First-principles data

At the MS0 level, the (100) facet of Cu2Y3 in Cmmm (4.4 Å film) shows a density of states within about 0.2 eV of the Fermi level of 1.312 states/eV per atom.
At the r2SCAN+SOC level, the (100) facet of AsCeORu in P4/nmm (8.1 Å film) shows a density of states within about 0.2 eV of the Fermi level of 0.840 states/eV per atom, a largest spin moment on one atom of 0.757 μB and a largest orbital moment on one atom, in size of 0.204 μB.
According to DFT-r2SCAN, SnTi5 in Cmmm has a density of states within about 0.2 eV of the Fermi level of 1.064 states/eV per atom.
According to r2SCAN+D3(BJ), a sheet of FeRhSe2 in P-4m2 (1 layer) has a density of states within about 0.2 eV of the Fermi level of 0.404 states/eV per atom.
According to SG4, the (110) facet of Al3Ni4Zn in P4/mmm (4.0 Å film) (remark: doubtful) has a density of states within about 0.2 eV of the Fermi level of 0.655 states/eV per atom.
According to DFT-r2SCAN, the (110) facet of MgRhRuSi in F-43m (8.4 Å film) (remark: doubtful) has a density of states within about 0.2 eV of the Fermi level of 0.508 states/eV per atom.
At the DFT-HSE06 level, Al4Ni3Ti in I4/mmm shows a density of states within about 0.2 eV of the Fermi level of 0.312 states/eV per atom, a spin polarisation near the Fermi level of -27.31 % and a largest spin moment on one atom of 1.027 μB.
At the rev-vdW-DF2 level, AsGe2Pd6 in P-62m shows a density of states within about 0.2 eV of the Fermi level of 0.203 states/eV per atom.
At the SG4 level, AgCa5Pd4 in P4/mmm shows a density of states within about 0.2 eV of the Fermi level of 0.348 states/eV per atom.
According to rVV10, the (100) facet of Ir2Si2U in P4/nmm (6.1 Å film) (remark: not the ground state) has a density of states within about 0.2 eV of the Fermi level of 1.177 states/eV per atom, a spin polarisation near the Fermi level of 42.73 % and a largest spin moment on one atom of 2.150 μB.
At the DFT-PBEsol level, the (110) facet of CoHfMoTi in F-43m (8.8 Å film) shows a density of states within about 0.2 eV of the Fermi level of 1.188 states/eV per atom.
At the DFT-HSE06 level, Ag2Au2La in I4/mmm shows a density of states within about 0.2 eV of the Fermi level of 0.328 states/eV per atom.
According to DFT-PBEsol, the (001) facet of Ge2LaLi in Pnma (10.8 Å film) has a density of states within about 0.2 eV of the Fermi level of 0.276 states/eV per atom.
According to DFT-HSE06, AgAl4Cu2 in I4mm has a density of states within about 0.2 eV of the Fermi level of 0.298 states/eV per atom.
At the HISS level, the (001) facet of AuBaGa in P2_13 (13.8 Å film) shows a density of states within about 0.2 eV of the Fermi level of 0.302 states/eV per atom.
According to vdW-DF-C09, RhTi2 in I4/mmm has a density of states within about 0.2 eV of the Fermi level of 0.502 states/eV per atom and a mean Fermi velocity of 3.919 10⁵ m/s.
According to HISS, a (10-10) film of GeNi6Zn2 (about 12 Å thick (on the ordered crystal's own axes), with Au for the outermost Ni) has a density of states within about 0.2 eV of the Fermi level of 0.385 states/eV per atom.
According to DFT-r2SCAN, a (10-11) film of diyttrium carbide (about 9 Å thick) has a density of states within about 0.2 eV of the Fermi level of 0.965 states/eV per atom.
At the DFT-r2SCAN level, the (100) facet of PtRh3 in I4/mmm (5.7 Å film) shows a density of states within about 0.2 eV of the Fermi level of 1.593 states/eV per atom.
At the DFT-r2SCAN level, the (110) facet of CuPt4 in I4/m (12.9 Å film) shows a density of states within about 0.2 eV of the Fermi level of 1.236 states/eV per atom.
At the optPBE-vdW level, Co2Fe7 in P-3m1 shows a density of states within about 0.2 eV of the Fermi level of 0.689 states/eV per atom, a spin polarisation near the Fermi level of 14.36 % and a largest spin moment on one atom of 2.520 μB.
According to DFT-PBEsol, the (100) facet of HfMoO4 in Cmmm (13.4 Å film) has a density of states within about 0.2 eV of the Fermi level of 0.352 states/eV per atom, a spin polarisation near the Fermi level of 96.99 % and a largest spin moment on one atom of 1.217 μB.
According to r2SCAN+SOC, the (001) facet of N4TaZr4 in I4/m (9.2 Å film) has a density of states within about 0.2 eV of the Fermi level of 0.319 states/eV per atom.
At the DFT-PBEsol level, Al2CeZn2 in I4/mmm (remark: doubtful: the average over energy may be far from the value at the Fermi level itself, and can even change the other way) shows a density of states within about 0.2 eV of the Fermi level of 2.052 states/eV per atom.